Computed values

TaRuCu (space group I4mm) by hybrid DFT (HSE06) (remark: doubtful: it includes the strain energy of another functional's geometry) -> formation energy -0.28 eV/atom